Simulation summary

With DFT (r2SCAN), we obtain for BaNbVO6 (P3, trigonal) (300 K) a median phonon mean free path for heat conduction of 12 nm, a κ-weighted median phonon speed of 2.6 km/s and a median τ of heat-carrying phonons of 5.4 ps.